Simulation summary

r2SCAN+rVV10 predicts that the reaction C6H11O* + H2 → C6H12O + H* at a full inhibitor layer of 3-hexyne (bound by hexyne + H* → C6H11*; 3.0 per nm²) on hydroxylated m-ZrO₂(1̄11), bridging OH coverage 4.5 nm⁻² (cell footprint 1.33 nm²) (remark: this method missed its lab check on layers' densities and losses) has a reaction energy with the products still adsorbed, referenced to the separated reactants of 1.16 eV, a reaction energy from the separated reactants to the separated products of 2.16 eV and a desorption energy of the gaseous by-product of 1.00 eV. r2SCAN meta-GGA predicts that the 11 non-hydroxyl O atoms (those within 4 Å of the defect) at interstitial H (charge -1; as a hydroxyl; nearest metals Zn at 2.4 Å, Ga at 2.4 Å, Ga at 2.5 Å, In at 2.7 Å and Zn at 2.7 Å) in InGaZnO₄ quenched into the amorphous state at 270 K ps⁻¹ (remark: not checked against measurements; a learned potential made the glass; the structure isn't a minimum in HSE06; it may ionize in a larger cell; metals trap two of the electrons, and in HSE06 such forms are almost never as stable as charge +1; without the cell's charged background, about 0.2 eV higher per unit of positive charge) has an average initial-state O 1s core-level binding energy shift relative to the same atoms in the defect-free structure of -0.02 eV.